Calculated properties

With vdW-DF3-opt1, we obtain for ordered Mg0.5Zn0.5Pd [P4/mmm] a density of states within about 0.2 eV of the Fermi energy of 0.268 states/eV per atom and a mean carrier speed at the Fermi energy of 9.131 10⁵ m/s. With HSE06 hybrid DFT, we obtain for a film, in (100) orientation, of B2 Ta2 W1 (~12 Å thick, indexed on the ordered crystal's axes, outermost Ta replaced by Mo) a density of states within about 0.2 eV of the Fermi energy of 0.337 states/eV per atom. With HSE06 hybrid DFT, we obtain for substitutional Au on the Ag site in Ag2 Al1 Cu1 Sc4 [R-3m] (1 out of 8) an energy of substitution of -1.2 eV. Calculations on the (100) surface of Cu2InAlTe4 [I-42m] (12.2 Å film) with r2SCAN+SOC (remark: doubtful: it includes the strain energy of another functional's geometry) yield an E_surf of 0.6 J/m^2. Calculations on a neutral Mg vacancy (site 2 of 5) in Mg15Sb [P-6m2] (48-atom cell, Sb-rich) with HSE06 hybrid DFT (remark: doubtful: it includes the strain energy of another functional's geometry) yield a defect formation energy of 0.9 eV. Calculations on a neutral native Se interstitial in Cd3 Pb1 Se2 Te2 [Pm] (cell size N_atoms = 32) with MS-PBEl yield a theoretical maximum bandgap in the neighbourhood of the Fermi energy of 1.216 eV and a theoretical HOMO-LUMO energy gap ΔEHL of 1.216 eV. Calculations on As1 La1 Pt1 (11-20) [P-6m2] (4.3 Å thick) with N12 yield a density of states within about 0.2 eV of the Fermi energy of 0.561 states/eV per atom. With r2SCAN meta-GGA, we obtain for Ir1 Rh1 Ti4 (101) [P4/mmm] (8.7 Å thick) a density of states within about 0.2 eV of the Fermi energy of 0.839 states/eV per atom. With DFT (PBEsol), we obtain for Sn7 Y3 (100) [Cmmm] (4.4 Å thick) an E_surf of 0.9 J/m^2. Calculations on Ag3 Mn1 S4 (100) [I-42m] (14.0 Å thick) with DFT (PBEsol) yield a magnetic moment of 0.2 μB per atom. With DFT-LDA, we obtain for Sb4 Se3 [R-3m] (remark: doubtful: it includes the strain energy of another functional's geometry) an enthalpy of formation of -0.2 eV per atom. With r2SCAN meta-GGA, we obtain for Fe4 Hf5 Pd1 (101) [P4/mmm] (6.0 Å thick) a mean nearest-neighbor separation of 2.528 Å, a vertical distance between the film's topmost and bottommost nuclei of 5.097 Å and a shortest interatomic distance of 2.446 Å. With PET-OMat-S+D3(BJ) (machine-learned potential), we obtain for a neutral missing N atom (next to 1 Al, 1 Ga and 2 In) in Al1 Ga2 In3 N6 [P2] (24-site supercell, all Δμ = 0 relative to the elemental phases) a defect formation energy of 2.2 eV. With r2SCAN+rVV10, we obtain for Cd2 Cs2 Po2 S1 (010) [C2/m] (4.7 Å thick) a conduction band minimum below the vacuum level of 2.6 eV. Calculations on a neutral Al vacancy (site 5 of 5) in Al5NAs4 [Cm] (50-atom cell) with HSE06 hybrid DFT yield a theoretical maximum bandgap in the neighbourhood of the Fermi energy of 1.357 eV and a theoretical HOMO-LUMO energy gap ΔEHL of 0.000 eV. With PBEsol+DMFT, we obtain for Ba2RuInO6 [Fm-3m] (remark: not the ground state) a largest persistent d-electron local moment in the paramagnet of 2.386 μ_B and a largest equal-time local magnetic moment of any d shell of 2.697 μ_B. Calculations on ScAg5 [F-43m] with PET-MAD-S 1.6 (machine-learned potential) yield a bulk modulus B of 81 GPa. With rVV10, we obtain for a neutral missing Sb atom (site 2 of 4) in Bi2 Sb4 Se3 Te6 [P3m1] (45-site supercell, all Δμ = 0 relative to the elemental phases) a defect formation energy of 2.0 eV. With rVV10, we obtain for Hg1 S6 Zn5 [P1] a mean atomic volume of 19 Å³ per atom. With r2SCAN meta-GGA, we obtain for Ru2 V3 (110) [P4/mmm] (4.2 Å thick) a theoretical energy band gap of 0.0 eV. Calculations on As1 Fe4 La2 N2 P1 [Amm2] with MACE-MPA-0 (machine-learned potential) yield a mean atomic volume of 14 Å³ per atom. With r2SCAN meta-GGA, we obtain for substitutional S on the N site in Au1 N1 Sr6 [C2/m] (1 out of 4) a density of states within about 0.4 eV of the Fermi energy of 0.747 states/eV per atom. With r2SCAN+D4, we obtain for substitutional In on the Mg site (site 1 of 3) in Mg1 Te1 [R3m] (1 out of 21) a total magnetic moment per cell of 1 μ_B and a largest single-site spin moment (m_max) of 0.251 μ_B. With r2SCAN meta-GGA, we obtain for Ge1 Sc2 Te4 (100) [I-4m2] (5.8 Å thick) an ionisation energy of 5.1 eV. Calculations on Ag1 Cu1 Ge1 Se3 (010) [Cc] (6.0 Å thick) with r2SCAN meta-GGA yield an E_surf of 0.3 J/m^2. Calculations on Au1 Ba1 In3 (100) [I4mm] (4.7 Å thick) with r2SCAN meta-GGA yield an E_surf of 0.7 J/m^2. With DFT (PBEsol), we obtain for a neutral In vacancy (site 1 of 3) in PdIn6 [P4/mmm] (28-atom cell) a density of states within about 0.4 eV of the Fermi energy of 0.458 states/eV per atom. Calculations on Hg1 Mg1 S1 Te3 Zn2 [Amm2] with AM05 (remark: doubtful: it includes the strain energy of another functional's geometry) yield an energy relative to the composition-weighted average of MgZn3STe3 and MgHg3STe3 in their Amm2 forms of -12.07 meV atom⁻¹. Calculations on the (100) surface of BaBi5 [Immm] (10.1 Å film) with WC (remark: doubtful: it includes the strain energy of another functional's geometry) yield an E_surf of 0.4 J/m^2. Calculations on Ag3 Hg2 In3 Se8 [P-4] with HISS yield a theoretical energy band gap of 1.0 eV. Calculations on a neutral missing Co atom in Co1 Ge1 Ru1 Ti1 [F-43m] (cell size N_atoms = 32) with r2SCAN meta-GGA (remark: doubtful) yield an average outward breathing displacement of the defect's nearest neighbours of -0.069 Å and a maximum atomic displacement in the host lattice of 0.091 Å. Calculations on Ba1 Cu1 Mn1 Se3 (110) [Cmcm] (7.6 Å thick) with r2SCAN meta-GGA yield a work function Φ of 4.3 eV.